Lu on Hf's site next to Ti on Hf's site in monoclinic HfO2 (P21/c) (charge +1, spin 1, about C1 symmetry, nucleus: Lu with 7 O at 2.14 to 2.30 Å, part of the defect, 3.88 Å from the atom with the most spin) was studied in r2SCAN on HSE06 geometries (remark: the isotropic part lacks core polarization), where its ¹⁷⁵Lu isotropic hyperfine coupling constant A_iso equals -11.3 MHz and its anisotropic ¹⁷⁵Lu hyperfine constant b (A∥ = a + 2b) equals 0.23 MHz.